reaction 3/4 Co(s) + H2O2(g) → 1/4 Co3O4(s) + H2O(g) by RPBE//rev-vdW-DF2 (remark: not checked against measurements) → electronic energy of reaction -2.64 eV, reaction free energy at 200 °C with each gas at 1 bar -2.51 eV, reaction free energy at 300 °C with each gas at 1 bar -2.48 eV, reaction free energy at 400 °C with each gas at 1 bar -2.44 eV
Cl-covered Si(110), neutral Te atom on Si's site, in-plane supercell area 1.25 nm² by rev-vdW-DF2//r2SCAN+rVV10 (remark: r2SCAN+rVV10 missed its lab check; includes the strain of a crowded layer) → segregation energy from the sixth atomic layer to the top atomic layer, negative if favourable -1.24 eV, 6th-to-2nd-layer segregation energy, negative when segregation is favoured -0.37 eV, 6th-to-3rd-layer segregation energy, negative when segregation is favoured -0.03 eV, fourth-layer segregation energy, referenced to the sixth layer, negative if favourable -0.07 eV, segregation energy, sixth atomic layer to topmost atomic layer, Cl on the receiving site released to the gas as ½ Cl2 (negative if segregation is favoured) -0.18 eV
polar orthorhombic (Pca21) Hf0.5Zr0.5O2 with Ce on 6.25% of the cation sites, (001) film at +3% biaxial strain, one quasi-random Hf15Zr15Ce2O64 cell, lowest unconstrained path found for polarization reversal in 32 formula units by HSE06 on r2SCAN+rVV10 geometries → calculated electronic band gap (at the transition state) 3.85 eV
rutile SnO2, substitutional indium on the tin site, charge +1, spin 1, about C2v symmetry, nucleus: Sn with 6 O at 2.00 to 2.17 Å, 2.17 Å from the atom with the most spin, mean of 2 alike by DD-PBE0 on HSE06 geometries → net spin within the atom's Voronoi cell -0.006 electrons